Mg4Pt5Al (P4/mmm) by PET-OMAD-S (machine-learned potential) => volume 15.1 Å³ per atom
BaZn6Si2 (barium zinc silicide) (No. 123), Cd-on-Zn substitution (12-fold site), 1 out of 24 by GGA-PBEsol => density of states within about 0.4 eV of the Fermi level 0.267 states/eV per atom
Al2 Ge1 Mg1 N4 (No. 6), neutral Ge self-interstitial, supercell of 32 atoms by r²SCAN => largest shift of a host atom 1.232 Å
As1 S2 Sc3 (No. 12) by r²SCAN => lattice constant a 6.498 Å, lattice constant b 11.23 Å, lattice constant c 3.753 Å
Mg1 Se1 Si1 Te3 Tl2 (No. 8) by r²SCAN => density 6.100 g/cm³, mean distance to the nearest neighbour 2.679 Å, lattice constant a 6.878 Å, lattice constant b 12.13 Å, lattice constant c 6.928 Å, β of the conventional cell 119.6 °
Y3Pt2Si3 (Cmcm), As substituting for Si (9-fold site), 1 in 18 by HSE => substitution energy -0.74 eV
La8PtAu2 intermetallic (No. 12), (1 1 0) surface, 15.0 Å slab by GGA-PBEsol => work function 2.86 eV
C1 Cl2 Eu2 N2 (0 1 0) surface (No. 12), 10.3 Å slab by HSE => calculated band gap 2.42 eV
Ba2MnO3 (barium manganese oxide) (No. 15), La-on-Ba substitution (site 2 of 2), 1 out of 8 by r2SCAN+rVV10 (remark: not the ground state) => net spin moment of the cell 19 μB, largest spin moment on one atom 3.988 μB
CaScPt2Ga2 intermetallic (No. 164), neutral Pt on the Ga site, 36-atom host supercell, chemical potentials taken from the elemental phases by HSE (remark: doubtful: it includes the strain energy of another functional's geometry) => formation energy 0.42 eV
BaZnO2 (barium zinc oxide) (No. 33), (1 1 0) surface, 9.6 Å slab by MS0 => ionization potential 2.68 eV
NiRu2Si2 (nickel ruthenium silicide) (No. 51) by r²SCAN => formation energy -0.30 eV per atom